Simulation summary

We ran transition-state theory on optB88-vdW//r2SCAN+rVV10 (no better than guessing on published processes) on the initial uptake of RuO4 with no inhibitor on pristine Rh(111) compared to a-SiO₂ with a surface OH density of 4.1 per nm² (precursor at 10 Pa) (remark: r2SCAN+rVV10 missed its lab check on sticking probabilities; first steps on ideal surfaces, not a film's selectivity; one patch of a glass that a learned potential made; the limits are for a further step that takes 1 s or no time; the slab has a lower form; this approach missed its lab check on selectivity; uptake on Rh(111) may be too high) and found that its lower bound on log10 of the ratio of uptake rates, Rh(111) to SiO₂, at 150 °C is 10.1, its lower bound on log10 of the ratio of uptake rates, Rh(111) to SiO₂, at 250 °C is 9.0, its lower bound on log10 of the ratio of uptake rates, Rh(111) to SiO₂, at 350 °C is 8.2, its upper limit of log10(R_Rh(111)/R_SiO₂) for uptake at 150 °C is 22.2, its upper limit of log10(R_Rh(111)/R_SiO₂) for uptake at 250 °C is 21.1 and its upper limit of log10(R_Rh(111)/R_SiO₂) for uptake at 350 °C is 20.3.